First-principles data

oxygen on nitrogen's site in a stack of monoclinic HfO$_2$(001) sandwiched between TiN(111) electrodes (depth in electrode 3.5 Å (from interface 1), coordination 6 Ti, sheet density 6.3×10¹³ cm⁻²) was studied in LAK (remark: one site in one model; not checked against measurements), where its formation energy at the electrode's Fermi level (against O2 molecules and N2 molecules) equals -1.73 eV.

Within r2SCAN, a TiN(111)/orthorhombic Hf$_{0.5}$Zr$_{0.5}$O$_2$/TiN(111) heterostructure with one O atom replaced by H (interface 1, 0.9 Å from the electrode's outermost plane, site bonded to 3 Ti and 1 Zr, 6.3×10¹³ /cm²) (remark: one site in one model; far spins add noise; not checked against measurements) is found to have a formation energy at the electrode's Fermi level (against H2 molecules and O2 molecules) of 4.99 eV.

a Ti vacancy in a stack of monoclinic ZrO2(010) between TiN(001) electrodes (at interface 1 in the electrode's terminating plane, bound to 5 N + 1 O, defect density 9.2×10¹³ per cm²) was studied in LAK (remark: one site in one model; includes a wider rearrangement of the stack; not checked against measurements), where its formation energy at the electrode's Fermi level (against hcp Ti) equals 3.15 eV.